Calculated properties

Within r²SCAN+rVV10 with HSE06 band edges, the trigonal Ti3O(0001)/cubic K2S(111) contact (remark: this method failed a lab check: a barrier's change between two metals on one substrate) is found to have a φ_Bn of -0.18 eV and a φ_Bp of 3.53 eV.

the a-Sc0.6Nd0.4O1.5/4H-SiC heterojunction was studied in r²SCAN with hybrid band edges (remark: a learned potential made the glass; this method failed a lab check: barrier for electrons; 4f levels left out), where its conduction band offset (barrier for electrons) equals 0.071 eV.